First-principles data

optB88-vdW//rev-vdW-DF2 run on HCOO(ads) → CO2(ads) + H(ads) on the Ru(10-15) surface (remark: not checked against measurements) finished: reaction energy for separately adsorbed reactants and products = 0.21 eV
r²SCAN+rVV10 run on clean molybdenum (110) surface, reaction Mo(C6H6)2 → C12H11Mo* + H* (by C-H scission) at a full inhibitor layer of (dimethylamino)trimethylsilane (bound by SiMe3(NMe2) → SiC5H14N* + ½ H2; 2.0 per nm²), 1.54 nm² supercell (remark: not checked against measurements; a structure isn't fully relaxed; the inhibitors move aside, over an unknown barrier) finished: ΔE_r for forming the adsorbed products from the non-interacting reactants = -0.87 eV
optB88-vdW//rev-vdW-DF2 run on CHF3(ads) → CF3(ads) + H(ads) on the Rh(111) surface (remark: not checked against measurements) finished: reaction energy for separately adsorbed reactants and products = -0.22 eV
HSE06-D3(BJ)//r²SCAN+rVV10 run on amorphous SiO2 film surface with an areal OH density of 4.1/nm², reaction OH* + BuPO3H2 → O2P(OH)Bu* + H2O (BuPO3H2 = butylphosphonic acid), 1.45 nm² supercell (remark: not checked against measurements; one patch of a glass that a learned potential made; the slab has a lower form) finished: ΔE_r for forming the adsorbed products from the non-interacting reactants = -1.35 eV, net reaction energy with reactants and products at infinite separation = -0.97 eV, by-product desorption energy = 0.38 eV